DFT results

With r²SCAN+rVV10, we obtain for the band of the In-F stretch of F bonded to two In (4 modes per cell) on fluorinated bixbyite In2O3(111), with 10.1 F per nm² (1.8 nm² surface cell) (remark: one of several forms of this termination; noisy force constants; less sure, as it couples to atoms that were held) a participation of the named motion in the band of 59 %.
With LAK on r²SCAN geometries, we obtain for an O atom (bonded to 2 In, 1 Ga and 1 Zn; 2.53 Å from the defect) at an O vacancy holding one H (charge -1; as H on metal; the missing O was bonded to 2 In and 2 Ga; nearest metals In at 2.0 Å, In at 2.3 Å, Ga at 2.3 Å, Ga at 2.3 Å and In at 2.9 Å) in amorphous In-Ga-Zn-O (In:Ga:Zn = 3:2:1) (remark: such values missed their lab check; a learned potential made the glass; it may ionize in a larger cell; metals trap two of the electrons, and in HSE06 such forms are almost never as stable as charge +1) a C_Q(¹⁷O) of 2.34 MHz.